With PBE, we obtain for SnGeSiO$_6$ [P2, monoclinic] a heat of formation of -1.87 eV atom⁻¹.
Calculations on GaPt7 [Fm-3m] with PBEsol yield a volume of 14.9 Å³ per atom.